At the WC level, the (110) surface of Ti3MoGa2 (P4/mmm) (11.3 Å film) shows a density of states within about 0.2 eV of the Fermi level of 0.960 states/eV per atom. According to HSE06, the (11-20) surface of MgVN2 (R-3m) (5.8 Å film) (remark: doubtful) has a calculated band gap of 0.62 eV. According to r2SCAN, Pb incorporated on the Mo sublattice (Pb_Mo) (next to 6 Mo and 2 Ta) in tetragonal TaMo8 (I4/mmm) (sublattice concentration 1/24) has a lattice constant a of 9.552 Å, a lattice constant c of 3.183 Å, a mean distance from the doped site to its 8 nearest neighbours of 2.834 Å and a change in volume per atom of 1.607 %. According to PBEsol, neutral In on the Ga site (In_Ga) in rhombohedral InGaMgO4 (R3m) (28-atom host supercell, chemical potentials taken from the elemental phases) has a formation energy of 1.43 eV. At the PBEsol level, Ti incorporated on the Hf sublattice (Ti_Hf) in hexagonal Hf2MnCo3 (P6_3/mmc) (sublattice concentration 1/12) (remark: not the ground state) shows a lattice constant a of 4.820 Å, a lattice constant c of 7.739 Å, a mean distance from the doped site to its 16 nearest neighbours of 2.816 Å and a change in volume per atom of -0.791 %. At the SevenNet-0 (machine-learned potential) level, Cl incorporated on the O sublattice (Cl_O) (next to 1 Ru) in 6H-perovskite Ba3CaRu2O9 (sublattice concentration 1/18) (remark: not the ground state) shows a substitution energy of 0.60 eV. According to LDA, monoclinic InNbO4 (C2) (remark: doubtful: it includes the strain energy of another functional's geometry) has a formation energy of -2.61 eV/atom. At the PBEsol level, the cubic CoFe(110) surface (Pm-3m) (4.0 Å slab) shows a density of states within about 0.2 eV of the Fermi level of 0.804 states/eV per atom, a spin polarisation near the Fermi level of -53.78 % and a largest spin moment on one atom of 2.796 μB. According to PBEsol, tetragonal AgRa2ReS5O (I4mm) has a density of states within about 0.4 eV of the Fermi level of 0.621 states/eV per atom and an energy of mixing from AgRa2ReO6 and AgRa2ReS6 in the Fm-3m structure of -10.66 meV/atom. At the PBEsol level, Ni4Bi2Sb2AsP3 (P1) shows a formation energy of -0.21 eV/atom. At the r2SCAN+D3(BJ)+SOC level, orthorhombic V2TiMoS8 (Pmm2) shows a density of states within about 0.4 eV of the Fermi level of 0.374 states/eV per atom, a largest spin moment on one atom of 0.922 μB and a largest orbital moment on one atom, in size of 0.007 μB. According to HSE06, the orthorhombic Ti5Ru6As(001) surface (Immm) (12.9 Å slab) has a calculated band gap of 0.00 eV. At the PBEsol level, Si incorporated on the As sublattice (Si_As) in tetragonal B3As2Sb (I-4m2) (sublattice concentration 1/10) shows a calculated widest gap near the Fermi level of 0.694 eV and a calculated gap between filled and empty levels of 0.000 eV. At the PBEsol level, the hexagonal Au7Cu2(10-10) surface (P-62m) (6.7 Å slab) (remark: doubtful) shows a work function of 5.22 eV. At the optPBE-vdW level, hexagonal SrPtSb (P-6m2) (remark: doubtful) shows a density of states within about 0.4 eV of the Fermi level of 0.496 states/eV per atom. According to r2SCAN+rVV10, neutral Pd on the Fe site (Pd_Fe) in tetragonal Fe2RhPd (P4/mmm) (32-atom host supercell) has a density of states within about 0.4 eV of the Fermi level of 0.616 states/eV per atom, a spin polarisation near the Fermi level of 1.87 %, a net spin moment of the cell of 3.516 μB and a largest spin moment on one atom of 3.428 μB.